Formula & Case & Method & Remark & Mean distance from P to 4 O neighbours (for the defect's P) [Å] \\
\hline
hafnon (HfSiO$_4$) & P-Si pair (P$_\text{Si}$–Si$_\text{Hf}$), defect charge +1, Cs point symmetry & PBEsol at r2SCAN's lattice & the structure may be metastable in r2SCAN & 1.545 \\